Calculated properties

Calculations on Mn solute in HfN in Fm$\bar{3}$m (rich limits set by the pure elements or spontaneous vacancies, ignoring other compounds) with optB86b-vdW on r2SCAN geometries (remark: the same calculation in r2SCAN missed its lab check) yield a Hf-rich equilibrium activation enthalpy of diffusion via V_Hf, with its most stable site as the zero of energy of 5.03 eV, an equilibrium E$_a$ for N-vacancy-assisted diffusion from the ground-state site, Hf-rich of 3.73 eV, an equilibrium E$_a$ for Hf-vacancy-assisted diffusion from the ground-state site, N-rich of 3.37 eV and a N-rich equilibrium activation enthalpy of diffusion via V_N, with its most stable site as the zero of energy of 8.71 eV.